DFT results

Task: estimate the DFT-PBEsol result for W3NP (I4/mcm).
Answer: lowest Γ-point phonon frequency excluding acoustic modes (imaginary reported as negative) -78.80 cm^-1

Q: What does PET-OMat-S (machine-learned potential) give for Hg3Mn4S3Te4 (R3m)?
A: The lowest Γ-point phonon frequency excluding acoustic modes (imaginary reported as negative) is 14.74 cm^-1.

Task: estimate the optPBE-vdW result for MgSc2SnO6 (P-6m2).
Answer: lowest Γ-point phonon frequency excluding acoustic modes (imaginary reported as negative) 72.67 cm^-1

Q: What does SevenNet-0 (machine-learned potential) give for Au3Nb (Pmmn)?
A: The lowest Γ-point phonon frequency excluding acoustic modes (imaginary reported as negative) is 49.99 cm^-1.

Task: estimate the HSE06+D3(BJ) result for C6H8N2O2 (P21/c) (at 4 GPa).
Answer: lowest Γ-point phonon frequency excluding acoustic modes (imaginary reported as negative) 71.21 cm^-1

Task: estimate the MACE-MPA-0 (machine-learned potential) result for Pb3CGe2 (P-4m2).
Answer: lowest Γ-point phonon frequency excluding acoustic modes (imaginary reported as negative) 26.52 cm^-1

Task: estimate the SevenNet-0 (machine-learned potential) result for Y2MnPt3Si4 (P-4m2).
Answer: lowest Γ-point phonon frequency excluding acoustic modes (imaginary reported as negative) 51.03 cm^-1

Task: estimate the PET-OMat-S (machine-learned potential) result for Co4Cu3Si (I4/mmm).
Answer: lowest Γ-point phonon frequency excluding acoustic modes (imaginary reported as negative) 114.8 cm^-1

Task: estimate the SevenNet-l3i5 (machine-learned potential) result for Bi3RuTi2O9 (P-3m1).
Answer: lowest Γ-point phonon frequency excluding acoustic modes (imaginary reported as negative) -202.4 cm^-1

Q: What does PET-OMat-S (machine-learned potential) give for Co3TaSi5 (I-4m2)?
A: The lowest Γ-point phonon frequency excluding acoustic modes (imaginary reported as negative) is 101.8 cm^-1.

Task: estimate the r2SCAN+D3(BJ) result for COTe (R3m) (P = 0.5 GPa).
Answer: lowest Γ-point phonon frequency excluding acoustic modes (imaginary reported as negative) 88.11 cm^-1

Task: estimate the rVV10 result for IrAg2I6 (R-3).
Answer: lowest Γ-point phonon frequency excluding acoustic modes (imaginary reported as negative) 32.14 cm^-1

Task: estimate the DFT-PBEsol result for BaNiPb3 (I4mm).
Answer: lowest Γ-point phonon frequency excluding acoustic modes (imaginary reported as negative) 54.93 cm^-1

Task: estimate the MACE-MPA-0 (machine-learned potential) result for Ni3FeSi2 (P-6m2).
Answer: lowest Γ-point phonon frequency excluding acoustic modes (imaginary reported as negative) -44.38 cm^-1

Q: What does PET-OMat-S (machine-learned potential) give for NiHf4Ta5 (P4/mmm)?
A: The lowest Γ-point phonon frequency excluding acoustic modes (imaginary reported as negative) is 27.75 cm^-1.

Task: estimate the PET-OMat-S (machine-learned potential) result for La2Ru3CoGa4 (P-4m2).
Answer: lowest Γ-point phonon frequency excluding acoustic modes (imaginary reported as negative) 57.10 cm^-1